Simulation summary

- amorphous Si4O5N2, one HCl molecule, at one cell's lowest site, centred 2.81 Å from the nearest atom of the undisturbed glass, closest contact H to O 1.69 Å: r2SCAN+rVV10 (remark: not checked against measurements; a learned potential made the glass; for the intact gas, which may also react with the glass) solution energy (from the free gas, negative if bound) -0.22 eV, zero-point correction to the solution energy 0.06 eV
- Cu [Fm-3m], S trapped at a vacancy, S next to 12 Cu, including the vacancy's formation, S taken from H2S with release of H2: PBEsol on rescaled r2SCAN geometries (remark: not checked against measurements) solution energy (without zero-point energy) 0.76 eV, solution energy (with zero-point energy from r2SCAN) 0.65 eV
- Al [Fm-3m], F at a vacancy trap site, vacancy creation plus F insertion from a F2 gas reservoir, F–Al coordination number 3: r2SCAN+rVV10 on rescaled r2SCAN geometries (remark: not checked against measurements) solution energy (without zero-point energy) -2.48 eV, solution energy (with zero-point energy from r2SCAN) -2.47 eV
- germanium interstitial in amorphous W2N, largest-void insertion with ionic relaxation, mean of the per-site values: RPBE on r2SCAN geometries (remark: not checked against measurements; a learned potential made the glass; the glass settled further at some sites) solution energy (against bulk Ge) 0.78 eV
- Al3Ti [I4/mmm], one O atom captured by the Al monovacancy, energetically preferred Al site, 2 Al and 2 Ti around O, vacancy creation energy counted, O supplied by O2 gas, removed Al transferred to its elemental reservoir: r2SCAN+rVV10 on rescaled r2SCAN geometries (remark: not checked against measurements) solution energy (without zero-point energy) -1.10 eV, solution energy (with zero-point energy from r2SCAN) -1.08 eV
- an extra Co atom in amorphous HfSiO4, charge -1, Fermi level at mid-gap, mean over cells' lowest sites: DD-PBE0 on r2SCAN geometries (remark: not checked against measurements; a learned potential made the glass; an electronic state is unsure; this method may prefer other sites) solution energy (against a free Co atom) 0.92 eV
- TiN [Fm-3m], one B atom captured by the N monovacancy, B with 6 Ti neighbors, incl. vacancy formation, μ_B from α-B, μ_N from elemental N: r2SCAN+rVV10 on rescaled r2SCAN geometries (remark: not checked against measurements) solution energy (without zero-point energy) 2.73 eV
- Ti [P63/mmc], boron interstitial (B_i), lowest-energy site, B coordinated by 6 Ti, B from B2H6 with H2 released: r2SCAN+rVV10 on rescaled r2SCAN geometries (remark: the same calculation in r2SCAN missed its lab check on heats of solution) solution energy (without zero-point energy) -0.35 eV, solution energy (with zero-point energy from r2SCAN) -0.69 eV
- Nb2N [P-31m], interstitial H, most stable site, H next to 6 Nb and 2 N, H taken from H2 gas: r²SCAN (remark: not checked against measurements) solution energy (without zero-point energy) -0.06 eV, solution energy (with zero-point energy) -0.05 eV
- copper interstitial in amorphous Ni50Zr50, largest-void insertion with ionic relaxation, mean of the per-site values: r²SCAN (remark: not checked against measurements; a learned potential made the glass) solution energy (against bulk Cu) 0.15 eV, solution energy at the easiest hop's saddle (against bulk Cu) 0.87 eV
- TiSi2 [Fddd], lithium interstitial (Li_i): r²SCAN (remark: not checked against measurements) solution energy (against bulk Li) 2.46 eV
- standard-density a-SiO2 network prepared by the bond-switch technique, one H2O molecule, min.-energy site, 1 cell, d(center–nearest atom) = 2.93 Å in pristine glass, min. contact d(H···O) = 2.04 Å: r2SCAN on r2SCAN+rVV10 geometries (remark: not checked against measurements; the glass is a bond-switching model) solution energy (from the free gas, negative if bound) -0.38 eV
- added Bi atom in organosilicate glass (SiCOH), methyl-to-silicon ratio 2:3, +1 charge state, Fermi level at the middle of the gap, averaged over supercells using the most stable site in each: HSE06 on r2SCAN geometries (remark: not checked against measurements; the glass is a bond-switching model) solution energy (against a free Bi atom) 0.45 eV
- NiSi [Pnma], sulfur interstitial (S_i), most stable site, S takes a site of Ni and pushes that atom out, S next to 2 Ni and 4 Si, host Ni displaced off the lattice sites, S taken from H2S with release of H2: RPBE on rescaled r2SCAN geometries (remark: not checked against measurements) solution energy (without zero-point energy) 3.68 eV, solution energy (with zero-point energy from r2SCAN) 3.60 eV
- one Ba interstitial in carbon-doped oxide (SiCOH) with one in four bridges being CH2, +1 charge state, Fermi level at the middle of the gap, averaged over supercells using the most stable site in each: r2SCAN+rVV10 on r2SCAN geometries (remark: not checked against measurements; the glass is a bond-switching model) solution energy (against bulk Ba) -0.89 eV, solution energy (against a free Ba atom) -3.08 eV
- Al2Cu [I4/mcm], substitutional germanium on the copper site (Ge_Cu): optB86b-vdW on r2SCAN geometries (remark: not checked against measurements) solution energy (against bulk Ge and bulk Cu) 0.99 eV